We ran r2SCAN on Al₂AsSb (P3m1) and found that its shear modulus (Hill average) is 36.48 GPa, its Young's modulus (Hill average) is 91.93 GPa, its elastic constant C11 is 116.3 GPa, its elastic constant C12 is 41.36 GPa and its elastic constant C13 is 30.16 GPa.